{"compound": "calcium yttrium niobium oxide Ca2YNbO6", "space_group": "P2_1/c, monoclinic", "method": "r²SCAN", "effective mass of electrons along the crystallographic b axis [m_0]": 1.0, "electron effective mass along a direction 12° from [100] [m_0]": 1.3, "electron effective mass at 12° from the normal to the ab plane [m_0]": 1.4}
{"compound": "sodium neodymium telluride NaNdTe2", "space_group": "R-3m, rhombohedral", "method": "r²SCAN+rVV10", "electron mass m* in the basal (ab) plane [m_0]": 0.39, "electron effective mass along the c axis [m_0]": 0.56}
{"compound": "CsSrMoF6", "space_group": "Imma", "method": "r²SCAN+U", "electron mass parallel to the a-axis [m_0]": 0.57, "electron effective mass along the c axis [m_0]": 3.4, "effective mass of electrons along the crystallographic b axis [m_0]": 5.8}
{"compound": "C11H16N2O4S", "space_group": "P21", "method": "r²SCAN+rVV10", "effective mass of electrons along the crystallographic b axis [m_0]": 7.7}
{"compound": "C12H15NO4S", "space_group": "P-1", "method": "r²SCAN+rVV10", "electron effective mass at 4° from the b axis [m_0]": 3.5, "electron effective mass at 24° from [111] [m_0]": 9.4}
{"compound": "francium magnesium telluride Fr2MgTe2", "space_group": "Ibam, orthorhombic", "method": "r²SCAN+rVV10", "electron effective mass along the c axis [m_0]": 0.22, "electron mass parallel to the a-axis [m_0]": 0.22, "effective mass of electrons along the crystallographic b axis [m_0]": 0.24}
{"compound": "indium neptunium bromide In2NpBr6", "space_group": "P2_1/c, monoclinic", "method": "r²SCAN+rVV10", "electron effective mass along a direction 15° from [001] [m_0]": 16, "effective mass of electrons along the crystallographic b axis [m_0]": 19, "electron mass in a direction 15° away from the perpendicular to the b–c plane [m_0]": 22}
{"compound": "gamma-CaSO4", "space_group": "P6_222, hexagonal", "method": "r²SCAN", "electron mass m* in the basal (ab) plane [m_0]": 0.67, "electron effective mass along the c axis [m_0]": 0.65}
{"compound": "sodium thallium uranium bromide NaTlUBr6", "space_group": "P-31c, trigonal", "method": "r²SCAN+U", "electron mass m* in the basal (ab) plane [m_0]": 20, "electron effective mass along the c axis [m_0]": 29}
{"compound": "barium calcium technetium oxide Ba3CaTc2O9", "space_group": "P-3m1, trigonal", "method": "r²SCAN", "electron mass m* in the basal (ab) plane [m_0]": 2.4, "electron effective mass along the c axis [m_0]": 1.2}
{"compound": "Tl2VF6", "space_group": "C2/m", "method": "r²SCAN+U", "effective mass of electrons along the crystallographic b axis [m_0]": 6.7, "electron mass in a direction 17° away from the perpendicular to the b–c plane [m_0]": 12, "electron effective mass along a direction 17° from [001] [m_0]": 25}
{"compound": "Ba5 F2 N4 Pu1", "space_group": "Amm2, orthorhombic", "method": "r²SCAN", "effective mass of electrons along the crystallographic b axis [m_0]": 0.44, "electron mass parallel to the a-axis [m_0]": 0.51, "electron effective mass along the c axis [m_0]": 0.92}
{"compound": "calcium hafnium tungsten oxide CaHf2WO8", "space_group": "Cmmm, orthorhombic", "method": "r²SCAN", "electron mass parallel to the a-axis [m_0]": 0.80, "electron effective mass along the c axis [m_0]": 1.3, "effective mass of electrons along the crystallographic b axis [m_0]": 2.1}
{"compound": "Ba2BiScS5", "space_group": "Cmc21", "method": "r²SCAN+rVV10", "electron mass parallel to the a-axis [m_0]": 0.68, "electron effective mass along the c axis [m_0]": 0.85, "effective mass of electrons along the crystallographic b axis [m_0]": 14}
{"compound": "O2 Tb2 Te1", "space_group": "I4/mmm, tetragonal", "method": "r²SCAN", "electron mass m* in the basal (ab) plane [m_0]": 1.3}
{"compound": "C8H14O8", "space_group": "P-1, triclinic", "method": "r²SCAN+rVV10", "electron effective mass at 8° from [1−1−1] [m_0]": 8.8, "electron effective mass at 18° from [111] [m_0]": 13, "electron effective mass at 13° from [01−1] [m_0]": 48}